Task: estimate the PBEsol result for a P_S center in tetragonal MnYb2S4 in I4_1/amd (1 in 16).
Answer: lattice constant a 7.612 Å, lattice constant c 10.78 Å, mean distance from the doped site to its nearest neighbour 2.276 Å and change in volume per atom -0.325 %

Q: What does HSE06 give for a (100) thin film of NiPdCaP2 (about 8 Å thick, with La for the outermost Ca)?
A: The calculated band gap is 0.0 eV.

Q: What does HSE06+D3(BJ) give for a sheet of PtS2 in P63mc (4 layers) (remark: doubtful)?
A: The electron affinity is 4.8 eV.

Q: What does r²SCAN give for orthorhombic ordered Sc1.5In0.5TiZnN in Fmmm?
A: The density is 5.203 g/cm³, the mean distance to the nearest neighbour is 2.303 Å, the lattice constant a is 8.174 Å, the lattice constant b is 8.701 Å, the lattice constant c is 9.050 Å and the mean distance from Sc to its 2 nearest neighbours is 2.170 Å.

Q: What does LDA give for a Cu_Ge center in tetragonal Al4CoSc2Ge2 in I4/mmm (1 in 8) (remark: doubtful: it includes the strain energy of another functional's geometry)?
A: The substitution energy is 1.1 eV.

Q: What does r²SCAN give for an Ag_Rh center in cubic PtRhFeMg in F-43m (1 in 8) (remark: doubtful)?
A: The net spin moment of the cell is 34.32 μB.

Task: estimate the r²SCAN result for a Ge_Ga center in tetragonal Ga2FeRu3 in P4/mmm (1 in 8).
Answer: substitution energy 0.1 eV

Q: What does AM05 give for a neutral V_Si center in orthorhombic PtY2Si in Amm2 (24-atom cell)?
A: The density of states within about 0.4 eV of the Fermi level is 0.614 states/eV per atom.

Task: estimate the r2SCAN+SOC result for a Ta_Cu center in rhombohedral CuLaO3 in R-3c (1 in 8).
Answer: density of states within about 0.4 eV of the Fermi level 0.254 states/eV per atom

Q: What does CHGNet 0.3.0 (machine-learned potential) give for the (11-20) surface of CsScMnBr6 in P312 (6.8 Å film)?
A: The surface energy is 0.0 J/m².

Q: What does r2SCAN+SOC give for a neutral V_Cu center (site 2 of 3) in orthorhombic Zn2Cu5Au in Pbam (32-atom cell, from the pure elements)?
A: The formation energy is 0.8 eV.

Q: What does r2SCAN+D3(BJ) give for a neutral P_S center in rhombohedral CaPS3 in R-3 (40-atom cell)?
A: The net spin moment of the cell is 1 μB and the largest spin moment on one atom is 0.360 μB.